Calculated properties

| Crystal | Symmetry | Functional | Result |
|---|---|---|---|
| Zr3N2 | P-3m1 | DFT (r2SCAN) | permittivity at 633 nm (ε1) 3.0; permittivity at 633 nm (ε2) 23 |
| tetragonal CaMg14MnO16 | P4/mmm | r2SCAN+U | nearest neighbours (Mg–O) 2.02 Å; nearest neighbours (Ca–O) 2.14 Å; nearest neighbours (Mn–O) 2.14 Å |